First-principles data

With DFT-HSE06, we obtain for Sr8MgMn6O20 in P1 a theoretical minimum direct energy gap of 2.84 eV.